Calculated properties

transition-state theory on rev-vdW-DF2//r2SCAN+rVV10 gives the etch step *RuO + *O → RuO2(g) (the Ru is an adatom, and takes O from the terrace) on Ru(10-10) with 9.8 O/nm² on the terrace (0.92 nm^2 surface supercell) (remark: not checked against measurements; another form of the site takes a further ligand with no barrier; its electronic state is in doubt; r2SCAN+rVV10's magnetism here may be an artefact; the products lie above the transition state) a log10(k [s⁻¹]) of the activated step at 25 °C of 10.7, a log10(k [s⁻¹]) of the activated step at 250 °C of 11.7 and a log10(k [s⁻¹]) of the activated step at 600 °C of 12.2.

transition-state theory on HSE06-D3(BJ)//r2SCAN+rVV10 with a ωB97M-V cluster correction gives the etch step (*Ge)SiH3 + HF(g) → *GeH + SiH3F(g) (HF breaking the last Si-Ge back bond) on Ge(111), with one H on each top Ge atom (1.25 nm² cell) (remark: r2SCAN+rVV10 missed its lab check on barriers) a log₁₀[r(1 Torr, 25 °C)/s⁻¹] for reaction from the gas phase (r per free site) of -21.7, a log₁₀[r(1 Torr, 250 °C)/s⁻¹] for reaction from the gas phase (r per free site) of -11.3, a log₁₀[r(1 Torr, 600 °C)/s⁻¹] for reaction from the gas phase (r per free site) of -5.7 and a log10 of the rate constant in s⁻¹ for reaction from the adsorbed state at 25 °C of -13.9.

HSE06 hybrid DFT predicts that tetragonal (P42/nmc) Hf0.5Zr0.5O2 with La on 6.25% of the cation sites, Gd on 6.25% of the cation sites and compensating vacancies on 3.12% of the O sites (stress-free, one quasi-random Hf14Zr14La2Gd2O62 cell) (remark: the same calculation in r2SCAN+rVV10 missed its lab check; the tetragonal cell is distorted, and is tetragonal only on average) has an εr^S (static, mean) of 37.4, a minimum principal value of the static relative permittivity tensor at fixed strain of 23.8, a second-largest principal static permittivity at constant strain of 41.7 and a largest principal static relative permittivity ε^S of 46.8.

r2SCAN ΔSCF gives the metal atom (of those within 4 Å) whose 1s level changes most at interstitial H (charge +1) in gallium zinc oxide (amorphous, 2 Ga per 1 Zn) (remark: not checked against measurements; a learned potential made the glass; some sites include a lasting rearrangement of the glass) a Ga 2p ΔBE spread (1σ over the 19 selected sites that are Ga) of 0.32 eV and a Zn 2p ΔBE spread (1σ over the 13 selected sites that are Zn) of 0.33 eV.